Computed values

hybrid DFT (HSE06) predicts that a Si–O defect pair (Si_Hf–Oᵢ) in ferroelectric orthorhombic HfO₂ (charge +1, spin 1/2, about C1 symmetry, nucleus: O with 3 Hf at 1.99 to 2.07 Å, 2.38 Å from the atom with the most spin) (remark: the electron may be partly the host's own) has an isotropic ¹⁷O hyperfine coupling a of -7.61 MHz, an axial ¹⁷O hyperfine coupling b (A∥ = a + 2b) of -5.83 MHz, a quadrupole coupling eQVzz/h of ¹⁷O of -1.11 MHz, a field-gradient asymmetry η of 0.59, a net spin on the atom (in its Voronoi cell) of 0.032 electrons and a net s spin on the atom (in its PAW sphere) of 0.001 electrons.
hybrid DFT (HSE06) gives a N–Cu defect pair (N_O–Cuᵢ) in α-Al₂O₃ (R3̄c, #167) (charge -1, spin 1/2, about C1 symmetry, nucleus: O with 4 Al at 1.85 to 2.00 Å, 1.9 Å from the atom with the most spin) (remark: this charge is never the stable one) an isotropic ¹⁷O hyperfine coupling a of -33.5 MHz, an axial ¹⁷O hyperfine coupling b (A∥ = a + 2b) of -2.39 MHz, a quadrupole coupling eQVzz/h of ¹⁷O of 2.48 MHz, a field-gradient asymmetry η of 0.40, a net spin on the atom (in its Voronoi cell) of 0.018 electrons and a net s spin on the atom (in its PAW sphere) of 0.003 electrons.
DD-PBE0 on HSE06 geometries predicts that an Al–Li defect pair (Al_Si–Liᵢ) in α-quartz SiO₂ (charge +1, spin 1/2, about C1 symmetry, nucleus: O with 2 Si at 1.60 to 1.64 Å, 2.52 Å from the atom with the most spin) (remark: HSE06, which gave the structure, may spread the hole too far) has an isotropic ¹⁷O hyperfine coupling a of -15.4 MHz, an axial ¹⁷O hyperfine coupling b (A∥ = a + 2b) of -10.7 MHz, a quadrupole coupling eQVzz/h of ¹⁷O of -5.20 MHz and a net spin on the atom (in its Voronoi cell) of 0.054 electrons.
DD-PBE0 on HSE06 geometries predicts that Mn substituting for Mg in periclase (MgO) (charge +1, spin 2, about D4h symmetry, nucleus: O with 1 Mn at 1.98 Å and 5 Mg at 2.12 to 2.26 Å, 1.98 Å from the atom with the most spin, mean of 4 alike) has an isotropic ¹⁷O hyperfine coupling a of -1.29 MHz, an axial ¹⁷O hyperfine coupling b (A∥ = a + 2b) of 1.50 MHz, a quadrupole coupling eQVzz/h of ¹⁷O of -2.94 MHz and a net spin on the atom (in its Voronoi cell) of 0.010 electrons.